Calculated properties

AgBSe2 [I-42d] by derived from G₀W₀@r2SCAN → calculated minimum direct G0W0 band gap without excitonic effects 2.74 eV